Simulation summary

| Compound | Case | Method | Remark | Mean reaction energy (from zero up to this coverage) [eV] |
|---|---|---|---|---|
| originally adsorbate-free Si(100) with buckled dimer rows in p(2×2) order, with 1.7 N nm⁻² added by adsorption | reaction 1/2 N2(g) → N(surface), lateral cell area of 1.18 nm² | RPBE//r²SCAN+rVV10 | r2SCAN+rVV10 missed its lab check on metals; a rebuilt layer, which a real surface needn't reach | -0.69 |